First-principles data

According to r²SCAN+rVV10, the C6H2Cl3OTl (10-1) surface (#15) (outermost layer H, subsurface Cl, from the bulk band edges) has an EA of 2.44 eV. According to r2SCAN meta-GGA, the (10-11) surface of In6MoO12 (R-3) (ending in InO2 over In, from the bulk band edges) has an EA of 4.41 eV.